HfTa2C2 [Immm] was studied in TASK, where its density of states within about 0.4 eV of the Fermi level equals 0.272 states/eV per atom.
Within r2SCAN, the (10-10) surface of 3R-silver indium oxide (4.7-Å-thick slab) is found to have a mean distance to the nearest neighbour of 2.049 Å, a distance between the film's outermost nuclei of 3.973 Å and a shortest distance between two atoms of 1.932 Å.